PBEsol predicts that the (001) surface of CrRh2 (space group I41/amd, #141) (16.9 Å film) has a work function of 4.94 eV.
r2SCAN+D4 predicts that Mg2Cd3S3Se2 (space group R3m, #160) has a calculated smallest direct gap of 1.475 eV.